Computed values

BaNd<sub>2</sub>PdO<sub>5</sub> (barium neodymium palladium oxide) [P4/mbm], at 300 K
functional: r²SCAN
median free path of the heat carriers: 10 nm
median group velocity v<sub>g</sub> of the heat carriers: 2.4 km s⁻¹
median heat-carrier lifetime: 4.9 ps

Ca2CrSbO6 [P21/m], at 600 K
functional: r2SCAN+U
median free path of the heat carriers: 18 nm
median group velocity v<sub>g</sub> of the heat carriers: 3.9 km s⁻¹
median heat-carrier lifetime: 3.6 ps

BaV<sub>2</sub>O<sub>2</sub>F<sub>8</sub> [P-1], at 600 K
functional: r2SCAN+rVV10
median free path of the heat carriers: 4.0 nm
median group velocity v<sub>g</sub> of the heat carriers: 2.3 km s⁻¹
median heat-carrier lifetime: 1.7 ps

TiSn<sub>3</sub>O<sub>8</sub> (titanium tin oxide) [Immm], at 300 K
functional: r²SCAN
median free path of the heat carriers: 54 nm
median group velocity v<sub>g</sub> of the heat carriers: 3.7 km s⁻¹
median heat-carrier lifetime: 13 ps